GGA-PBEsol predicts that a 2D sheet of PbBr$_2$ has an ionization energy of 7.02 eV.

HSE predicts that the polar orthorhombic ZrO$_2$(1 0 0) surface (8.0 Å thick layer) (remark: doubtful: the cells may differ in a second way, such as a distortion that only some of them made, so their differences needn't come from the stated change) has an ionization energy of 8.19 eV.

PBE+D3(BJ) gives a 2D sheet of monoclinic PtNiO$_4$ (C2/m) (1 ML) an ionization energy of 7.34 eV.

GGA-PBE gives the monoclinic CaMgH$_4$(1 0 0) surface (P2$_1$/m) (11.5 Å thick layer) an ionization energy of 5.80 eV.

GGA-PBEsol gives the tetragonal Mg$_3$H$_2$Cl$_4$(1 0 0) surface (I4/mmm) (10.9 Å thick layer) an ionization energy of 7.38 eV.

GGA-PBE predicts that a 2D sheet of SnPbSSe (remark: doubtful) has an ionization energy of 4.56 eV.

r²SCAN+rVV10 gives a sheet of Ge3SSeTe (P3m1) (1 layer) (remark: doubtful) an ionization energy of 5.73 eV.

LDA gives the orthorhombic Ge$_2$Si(1 0 0) surface (Pmn2$_1$) (3.9 Å thick hydrogen-passivated film) an ionization energy of 5.08 eV.

GGA-PBEsol predicts that the hexagonal Mg$_4$SSe$_3$(11-20) surface (P-6m2) (4.5 Å thick layer) has an ionization energy of 5.94 eV.

HSE gives a (11-20) slab of As (thickness ~10 Å, Sb replacing the outermost As atoms) an ionization energy of 4.12 eV.

GGA-PBEsol predicts that a 2D sheet of monoclinic HfSSe (Cm) (number of layers: 2) has an ionization energy of 5.83 eV.

GGA-PBEsol predicts that the chalcopyrite CdSnAs$_2$(1 1 0) surface (8.7 Å thick layer) has an ionization energy of 4.94 eV.